First-principles data

[r2SCAN+rVV10] monoclinic Cs3PrSm2Se6 (space group C2/m, no. 12): volume = 33.7 A^3/atom
[DFT-r2SCAN] tetragonal Hf2Cu2Sn (space group P4/mbm, no. 127): volume-normalized absorption cross section of a small nanosphere in water (400–700 nm) = 15 μm²/μm³, volume-normalized absorption cross section of a small nanosphere in water (700–1350 nm) = 4.9 μm²/μm³
[r2SCAN+rVV10] monoclinic Sn(SO4)2 (space group C2/m, no. 12): distance to the convex hull = 106 meV per atom, E_coh per atom = 4.34 eV/atom, ρ = 3.64 g/cm³, ΔE_f with SOC = -1.396 eV/atom; vs measured: Sn(SO4)2 (phase not stated): formation enthalpy = -389.4 kcal/mol, or -1.535 eV/atom (298 K)
[DFT-r2SCAN] orthorhombic LaZn7 (space group Immm, no. 71): Im ε_inter at ħω = 3 eV = 12, Im ε_inter at ħω = 5 eV = 7.4
[DFT-r2SCAN] tetragonal CaPdAl5 (space group P4/mmm, no. 123): Bader partial charge averaged over Ca sites = 1.15 e, Bader partial charge averaged over Pd sites = -3.71 e, Bader partial charge averaged over Al sites = 0.51 e
[DFT-r2SCAN] tetragonal Mg3Au5 (space group P4/mmm, no. 123): G-modulus = 25.9 GPa, E = 71.8 GPa, Poisson ratio = 0.38, ρ = 12.5 g/cm³, bulk modulus (K) = 102 GPa, universal elastic anisotropy (A_U) = 7.7
[DFT-r2SCAN] monoclinic Na3Cr2PaS6 (space group C2/m, no. 12): magnetic moment at the Cr site = 3.35 μ_B, magnetic moment at the Pa site = 0.61 μ_B
[DFT-r2SCAN] tetragonal Sr8Rh3TiO16 (space group I-42m, no. 121): average QTAIM atomic volume of Sr = 16.3 Å3, average QTAIM atomic volume of Rh = 10.4 Å3, average QTAIM atomic volume of Ti = 6.6 Å3, average QTAIM atomic volume of O = 13.4 Å3